Calculated properties

crystal & symmetry & functional & mass per unit volume [g/cm^3] & formation energy with respect to competing phases [meV per atom] & cohesive energy [eV atom⁻¹] \\
\hline
MnTi2O5 & Cmcm & GGA-PBE & 4.01 & 4 & 6.40 \\